Simulation summary

* a-InGaZnO4 at a low density of 5.24 g/cm³, O vacancy (charge +1; the missing O was bonded to 3 In and 1 Zn; nearest metals In at 1.6 Å, In at 2.0 Å, In at 2.8 Å, Zn at 2.8 Å and Zn at 3.3 Å): DFT-r2SCAN (remark: not checked against measurements; a learned potential made the glass; this form is never the stable one in HSE06) root-mean-square width of the entire electron spin resonance spectrum arising from indium, gallium and hydrogen hyperfine interactions 234.4 mT, standard deviation of the complete electron paramagnetic resonance line shape from hyperfine coupling to all indium, gallium and hydrogen nuclei but the single largest contributor 139.9 mT, fractional spin participation ratio in a supercell of approximately 170 atoms 0.054